Within PBE+D3(BJ), NbMoS4 [C2/m] is found to have an average layer-to-layer distance of 5.932 angstrom.

Ta substituting for W in ordered W₀.₅Mo₀.₅Te₂ [No. 187] (doped at 1 in 4, biaxially strained by -1.6% in the (0001) plane) was studied in DFT-PBE (remark: doubtful: it includes the strain energy of another functional's geometry), where its substitutional energy equals -0.76 eV.

LiCaHSiO4 [P21] was studied in HSE06@PBE, where its theoretical band-gap energy equals 6.74 eV.

Within DFT-PBEsol, the (110) facet of aluminum antimonide (film thickness 4.4 Å) is found to have an avg. NN distance rNN of 2.621 angstrom, an extent of the slab's atomic coordinates along the surface normal of 2.750 angstrom and a minimum interatomic distance of 2.621 angstrom.

zinc-blende Si₀.₅Ge₀.₅ [No. 216] was studied in rSCAN, where its Γ-point frequency of the computational cell's topmost phonon branch equals 417.9 cm-1 and its ΔE_mix vs. Fd3̄m Ge and Fd3̄m Si equals 23.40 meV atom⁻¹.

The (010) facet of In₆P₃Sb₂As [No. 8] (film thickness 19.5 Å) was studied in DFT-PBEsol, where its theoretical direct gap Eg,dir equals 0.330 eV.

A neutral Sb-site vacancy in ordered AlAs₀.₅Sb₀.₅ [No. 160] (supercell size: 28 atoms, reference: pure elements) was studied in DFT-PBEsol, where its E_f equals 2.86 eV.

C substituting for N (site 5 of 5) in ordered Hf₀.₂₅Zr₀.₇₅N [No. 2] (1 out of 16) was studied in DFT-PBEsol, where its density of states N(E) averaged over approximately EF ± 0.4 eV equals 0.310 states/eV per atom.

Within PW91, a freestanding sheet of SnGeBi₄Te₈ [No. 12] (1-layer) is found to have a me* of 0.11 m_0.

SnCdSiGeO₇ [No. 1] was studied in DFT-r2SCAN (remark: doubtful), where its hole effective mass (harmonic mean over directions) equals 2.247 m_0.

O substituting for N (next to 2 Hf and 4 Zr) in ordered Hf₀.₅Zr₀.₅N [No. 12] (doped with 6.25% oxygen) was studied in DFT-PBE, where its density of states N(E) averaged over approximately EF ± 0.4 eV equals 0.326 states/eV per atom.

chromium thiophosphate [No. 12] was studied in DFT-HSE06, where its total magnetic moment per atom equals 0.50 Bohr magnetons per atom.

A freestanding sheet of PtSnS₄ [No. 10] (N = 2 layers) was studied in PBE+D3(BJ), where its ionization potential (IP) equals 6.08 eV.

Zn substituting for Si in ordered TiSi₀.₅Ge₀.₅ [No. 47] (1 out of 8) was studied in DFT-r2SCAN, where its density of states N(E) averaged over approximately EF ± 0.4 eV equals 0.576 states/eV per atom.

RuIrCo3 [I4mm] was studied in DFT-PBEsol, where its V/N equals 11.8 Å3/atom.

Within DFT-r2SCAN, neutral antisite Hf on the Ta sublattice in Nb₂TaHfC₄ [No. 99] (supercell size: 32 atoms, reference: pure elements) is found to have an E_f of -0.94 eV.

Within DFT-PBE, the (112̄0) facet of cesium oxide [No. 166] (film thickness 10.6 Å) is found to have an avg. NN distance rNN of 2.720 angstrom, an extent of the slab's atomic coordinates along the surface normal of 8.874 angstrom and a minimum interatomic distance of 2.600 angstrom.

GdO [F-43m] was studied in MACE-MPA-0 (machine-learned potential) (remark: not the ground state), where its V/N equals 19.3 Å3/atom.

Within PET-OMat-S (machine-learned potential), orthorhombic tungsten phosphide is found to have a heat of formation of -0.36 eV/atom.

Pt2S2SeTe [P3m1] was studied in DFT-PBE (remark: doubtful: it includes the strain energy of another functional's geometry), where its heat of formation equals -0.26 eV/atom.

A neutral Cd vacancy in HCdOCl [P63mc] (32-atom cell) was studied in DFT-HSE06, where its theoretical largest gap near EF equals 3.416 eV, its theoretical ε(lowest unoccupied) − ε(highest occupied) equals 0.000 eV, its net magnetic moment of the simulation cell (spin only) equals 2 Bohr magnetons and its maximum site-projected spin moment equals 0.162 Bohr magnetons.

The (010) surface of WP2 [Cmc21] (11.1 Å film) was studied in DFT (LDA), where its density of states N(E) averaged over approximately EF ± 0.2 eV equals 0.385 states/eV per atom.

PbZn₃ [No. 221] was studied in DFT-PBEsol, where its V/N equals 18.8 Å3/atom.

tantalum diselenide [No. 194] was studied in PBE+D3(BJ), where its heat of formation equals -0.81 eV/atom.